{"formula": "tetragonal Ni8In2P", "sg": "P4/mmm", "xc": "r2SCAN", "DOS near E_F (about ±0.4 eV) [states/eV per atom]": 0.781}
{"formula": "tetragonal Hf2Nb2Zn", "sg": "I4/mmm", "case": "(101) face, 9.8 Å thick", "xc": "vdW-DF-C09", "work function Φ [eV]": 3.0}
{"formula": "In2Ga6AsP3Sb4", "sg": "Fmm2", "xc": "PET-OMat-S (machine-learned potential)", "longitudinal acoustic velocity (polycrystalline average) [km s⁻¹]": 4.316, "transverse wave speed c_T in a polycrystalline solid [km s⁻¹]": 2.483, "Debye temperature derived from elastic moduli [K]": 273.4}
{"formula": "tetragonal SrPt3Ga4", "sg": "P4/mmm", "xc": "HSE06", "E_f [eV atom⁻¹]": -0.8}
{"formula": "Sc2RuSn", "case": "slab model of the (110) surface, ≈9-Å-thick layer with the outermost Ru substituted by Ni, indices in the ordered crystal's lattice basis", "xc": "HSE06", "DOS near E_F (about ±0.2 eV) [states/eV per atom]": 0.600}
{"formula": "monoclinic Ca2Ru3O8", "sg": "C2/m", "case": "(110) face, 9.9 Å thick", "xc": "PBEsol", "DOS near E_F (about ±0.2 eV) [states/eV per atom]": 0.528, "largest single-site spin moment (m_max) [μ_B]": 0.000}
{"formula": "rhombohedral CoCu", "sg": "R3m", "xc": "PET-OMat-S (machine-learned potential)", "E_f [eV atom⁻¹]": 0.1}
{"formula": "monoclinic Ga6PAs5", "sg": "Pm", "case": "Sn_As defect (site 3 of 5), 1 out of 10", "xc": "HSE06", "remark": "doubtful", "total spin moment m_s of the cell [μ_B]": 0.000, "largest single-site spin moment (m_max) [μ_B]": 0.000}
{"formula": "monoclinic Pb2Sn2HgS5", "sg": "Cm", "case": "Br_S defect (site 5 of 5), 1 out of 15", "xc": "r2SCAN", "calculated largest spacing between adjacent energy levels near the Fermi level [eV]": 0.865, "calculated energy gap between occupied and unoccupied states [eV]": 0.000}
{"formula": "tetragonal Mg2PdAu4Zn", "sg": "P4/mmm", "case": "Zn_Mg[0] defect (next to 8 Au and 4 Zn), pure-element reservoirs, 32-atom supercell", "xc": "PBEsol", "defect formation energy [eV]": 0.7}
{"formula": "hexagonal Co3N", "xc": "r2SCAN", "DOS near E_F (about ±0.4 eV) [states/eV per atom]": 0.999, "electron spin polarization in an energy window around E_F [%]": -66.66, "largest single-site spin moment (m_max) [μ_B]": 1.313}
{"formula": "rhombohedral Ta7Rh6", "sg": "R-3m", "xc": "PET-MAD-S 1.6 (machine-learned potential)", "Voigt–Reuss–Hill shear modulus [GPa]": 112.0, "VRH Young's modulus [GPa]": 291.3, "elastic stiffness c11 [GPa]": 428.2, "elastic stiffness c12 [GPa]": 171.7, "elastic stiffness c13 [GPa]": 144.2, "elastic stiffness c33 [GPa]": 412.8}
{"formula": "monoclinic Rb4AuICl2", "sg": "P2/m", "case": "Br_Cl defect (site 2 of 2), 1 out of 8", "xc": "r2SCAN", "ΔE_sub [eV]": 0.3}
{"formula": "monoclinic TiSn2TaS8", "sg": "P2/m", "case": "ultrathin sheet, 3L", "xc": "LDA", "work function Φ [eV]": 6.1}
{"formula": "Ni", "case": "V_Ni[0] defect, simulation box of 27 atoms", "xc": "PBEsol", "DOS near E_F (about ±0.4 eV) [states/eV per atom]": 1.549, "electron spin polarization in an energy window around E_F [%]": -63.87, "total spin moment m_s of the cell [μ_B]": 16.11, "largest single-site spin moment (m_max) [μ_B]": 0.654}
{"formula": "CaNi4Ga8", "sg": "C2/m", "xc": "BEEF-vdW", "DOS near E_F (about ±0.4 eV) [states/eV per atom]": 0.370}
{"formula": "Ti4Al3", "case": "slab model of the (0001) surface, ~11 Å thick, outermost Al replaced by Ga", "xc": "r2SCAN", "remark": "doubtful: the cells may be in different spin or electronic states, so their differences needn't come from the stated change", "work function Φ [eV]": 4.3}
{"formula": "ζ-FeZn13", "case": "Ga_Zn defect (site 1 of 5), 7.69% Ga substitution", "xc": "LDA", "DOS near E_F (about ±0.4 eV) [states/eV per atom]": 0.272}
{"formula": "LaZn2In", "sg": "Pmma", "case": "(001) surface, 15.3 Å film", "xc": "r2SCAN", "DOS near E_F (about ±0.2 eV) [states/eV per atom]": 0.469}
{"formula": "rhombohedral Sb3Se2", "sg": "R-3m", "case": "Te_Se defect, 1 out of 14", "xc": "r2SCAN-L", "DOS near E_F (about ±0.4 eV) [states/eV per atom]": 0.507}
{"formula": "hexagonal ZrCr3Mo3P4", "sg": "P-6m2", "xc": "PBEsol", "cell volume per atom [Å³ per atom]": 14}
{"formula": "tetragonal Au4In", "sg": "I4/m", "case": "(100) face, 6.6 Å thick", "xc": "r2SCAN+D3(BJ)", "surface energy [J m-2]": 1.2}
{"formula": "L12 NbRu3", "sg": "Pm-3m", "case": "Pb_Nb defect, 1 out of 8", "xc": "SevenNet-0 (machine-learned potential)", "ΔE_sub [eV]": 2.6}
{"formula": "SnZnSSe", "sg": "P3m1", "case": "sheet, 2 layers", "xc": "LDA", "conduction-band effective mass [m₀]": 0.48}